Calculated properties

According to WC, Al3P2Sb [P-4m2, #115] has a calculated smallest valence-to-conduction band gap at the same k-point of 0.578 eV. At the HSE06+D3(BJ) level, indium trichloride (InCl3) [R-3, #148] (at 3 gigapascals) shows a calculated smallest valence-to-conduction band gap at the same k-point of 5.059 eV. According to GW (G0W0@PBEsol), Ba2ICl3 [Cm, #8] has a calculated smallest valence-to-conduction band gap at the same k-point of 6.070 eV. At the HSE06 level, HfSeTe [F-43m] shows a calculated smallest valence-to-conduction band gap at the same k-point of 0.282 eV. At the GW (G0W0@PBE) level, Mg3HgS4 [P-43m] (at 1 GPa) shows a calculated smallest valence-to-conduction band gap at the same k-point of 3.274 eV. At the MS0 level, Hg2Zn3S5 [R3m, #160] (uniaxial strain ε = +1% along [11-20]) shows a calculated smallest valence-to-conduction band gap at the same k-point of 0.894 eV. At the PBEsol0 level, KBa2BiO [P4/mmm, #123] shows a calculated smallest valence-to-conduction band gap at the same k-point of 1.335 eV. At the N12-SX level, SrCaAuAs [F-43m] shows a calculated smallest valence-to-conduction band gap at the same k-point of 0.662 eV. At the HSE06 level, CuCdGaS3 [Cm, #8] (with the lattice vectors of CuCdAlS3) shows a calculated smallest valence-to-conduction band gap at the same k-point of 1.490 eV. At the DD-r2SCANH level, MgCd3Se4 [P-43m] (on the lattice of MgCd3S4) shows a calculated smallest valence-to-conduction band gap at the same k-point of 2.954 eV. According to HSE06+D3(BJ), SbSBr [P3m1] (on the lattice of InSBr) has a calculated smallest valence-to-conduction band gap at the same k-point of 1.705 eV. When unstrained SbSBr (Pnma) is measured, the optical gap is 2.2 eV (approximate, light absorption). At the DD-r2SCANH level, TlMgInCl6 [P312, #149] shows a calculated smallest valence-to-conduction band gap at the same k-point of 6.474 eV. At the PBEsol0 level, MgCdZn3Se5 [Imm2, #44] shows a calculated smallest valence-to-conduction band gap at the same k-point of 2.844 eV. At the HSE06 level, RbYIn2F6 [R3, #146] (at 3 gigapascals) shows a calculated smallest valence-to-conduction band gap at the same k-point of 4.165 eV. According to PBEsol, CsKLi2ZrS4 [P2, #3] has a calculated smallest valence-to-conduction band gap at the same k-point of 2.951 eV. According to r2SCAN50, trisodium phosphide (Na3P) [P6/mmm, #191] has a calculated smallest valence-to-conduction band gap at the same k-point of 2.712 eV.